First-principles data

Q: What does HLE16 give for BeZn$_{2}$CdSeTe$_{3}$ [Pm, no. 6] (at p = 4 GPa)?
A: The mean electronic relative permittivity is 6.062 and the long-wavelength refractive index (mean over directions) is 2.462.

Q: What does GGA-PBEsol give for the silver indium iodide AgInI$_{4}$ [I-4, no. 82] (at p = 3 GPa) (remark: doubtful)?
A: The mean electronic relative permittivity is 6.213 and the long-wavelength refractive index (mean over directions) is 2.493.

Q: What does SG4 give for LaPbO$_{2}$Br [I4mm, no. 107]?
A: The mean electronic relative permittivity is 4.946, the long-wavelength refractive index (mean over directions) is 2.224 and the birefringence (extraordinary less ordinary index) is -0.107.

Task: estimate the GGA-PBEsol result for the francium silver bismuth bromide Fr$_{2}$AgBiBr$_{6}$ [Fm-3m, no. 225].
Answer: mean electronic relative permittivity 5.566, long-wavelength refractive index (mean over directions) 2.359 and birefringence (extraordinary less ordinary index) 0.000

Q: What does r²SCAN give for RbNaH2 [Amm2]?
A: The mean electronic relative permittivity is 2.799 and the long-wavelength refractive index (mean over directions) is 1.673.

Q: What does GGA-PBEsol give for Cd$_{5}$S$_{4}$Te [I-4, no. 82] (remark: doubtful)?
A: The mean electronic relative permittivity is 7.072, the mean lattice thermal conductivity at 300 K is 5.552 W/(m K), the lattice thermal conductivity across the c axis at 300 K is 5.828 W/(m K), the lattice thermal conductivity along the c axis at 300 K is 4.998 W/(m K), the mean lattice thermal conductivity at 300 K with a single isotope of each element is 5.649 W/(m K) and the long-wavelength refractive index (mean over directions) is 2.659.

Q: What does r2SCAN+D3(BJ)-ATM give for the aluminum tungsten oxide Al$_{6}$WO$_{12}$ [R-3, no. 148]?
A: The mean electronic relative permittivity is 3.961, the long-wavelength refractive index (mean over directions) is 1.990 and the birefringence (extraordinary less ordinary index) is -0.035.

Q: What does r²SCAN give for Ga$_{2}$Al$_{2}$PSb$_{2}$As [C2, no. 5] (remark: doubtful)?
A: The mean electronic relative permittivity is 10.96 and the long-wavelength refractive index (mean over directions) is 3.310.

Q: What does GGA-PBEsol give for MgCdZn3Te5 [R3m] (remark: doubtful)?
A: The mean electronic relative permittivity is 8.284 and the long-wavelength refractive index (mean over directions) is 2.878.

Task: estimate the GGA-PBEsol result for the thallium sodium cadmium oxide TlNaCdO$_{2}$ [C2/m, no. 12] (remark: doubtful).
Answer: mean electronic relative permittivity 6.579 and long-wavelength refractive index (mean over directions) 2.565

Q: What does GGA-PBEsol give for the lithium lead selenide Li$_{2}$PbSe$_{3}$ [Imm2, no. 44] (remark: doubtful)?
A: The mean electronic relative permittivity is 8.950 and the long-wavelength refractive index (mean over directions) is 2.992.

Q: What does SG4 give for Ag$_{2}$POF$_{5}$ [Imm2, no. 44]?
A: The mean electronic relative permittivity is 2.377 and the long-wavelength refractive index (mean over directions) is 1.542.

Q: What does SG4 give for the cadmium lead selenide CdPbSe$_{2}$ [Pmc2$_{1}$, no. 26]?
A: The mean electronic relative permittivity is 8.431 and the long-wavelength refractive index (mean over directions) is 2.904.

Task: estimate the GGA-PBEsol result for Sr$_{4}$SSe$_{3}$ [Pmmm, no. 47].
Answer: mean electronic relative permittivity 5.261 and long-wavelength refractive index (mean over directions) 2.294

Q: What does r2SCAN+D3(BJ)-ATM give for Al$_{5}$C$_{3}$N [P6$_{3}$mc, no. 186] (biaxially strained by +1.5% in the (10-10) plane)?
A: The mean electronic relative permittivity is 6.554 and the long-wavelength refractive index (mean over directions) is 2.560.

Q: What does N12 give for TaNbSb$_{2}$O$_{10}$ [Amm2, no. 38]?
A: The mean electronic relative permittivity is 3.613 and the long-wavelength refractive index (mean over directions) is 1.901.

Task: estimate the GGA-PBEsol result for the cesium rubidium oxide CsRb$_{3}$O$_{4}$ [C2, no. 5].
Answer: mean electronic relative permittivity 2.991 and long-wavelength refractive index (mean over directions) 1.730

Task: estimate the GGA-PBEsol result for Ba2AuP [R-3m] (remark: doubtful).
Answer: mean electronic relative permittivity 12.07 and long-wavelength refractive index (mean over directions) 3.475

Q: What does r2SCAN+D3(BJ) give for the strontium hafnium sulfide Sr$_{2}$HfS$_{4}$ [Pbam, no. 55] (ε_[010] = -1%, uniaxial)?
A: The mean electronic relative permittivity is 5.406 and the long-wavelength refractive index (mean over directions) is 2.325.

Q: What does r²SCAN give for CsRbNa$_{2}$SeTe [P4mm, no. 99]?
A: The mean electronic relative permittivity is 3.784, the long-wavelength refractive index (mean over directions) is 1.945 and the birefringence (extraordinary less ordinary index) is -0.007.

Q: What does LDA give for NaLiCdTiO$_{4}$ [I-4, no. 82]?
A: The mean electronic relative permittivity is 3.642, the long-wavelength refractive index (mean over directions) is 1.908 and the birefringence (extraordinary less ordinary index) is 0.066.

Q: What does r2SCAN+D3(BJ) give for the potassium silver gallium sulfide KAgGa$_{2}$S$_{4}$ [I-42m, no. 121]?
A: The mean electronic relative permittivity is 5.127 and the long-wavelength refractive index (mean over directions) is 2.264.

Q: What does SG4 give for Cs$_{2}$BaMgI$_{2}$Br$_{4}$ [I4/mmm, no. 139]?
A: The mean electronic relative permittivity is 3.189, the long-wavelength refractive index (mean over directions) is 1.786 and the birefringence (extraordinary less ordinary index) is 0.038.

Q: What does r²SCAN give for SrZn$_{2}$Cl$_{4}$F$_{2}$ [C2/m, no. 12]?
A: The mean electronic relative permittivity is 2.822 and the long-wavelength refractive index (mean over directions) is 1.680.